- ordered CdS0.5Se0.5(1 0 0) (Pmmn), 9.7 Å thick film: DFT (r2SCAN) surface energy 0.72 J/m²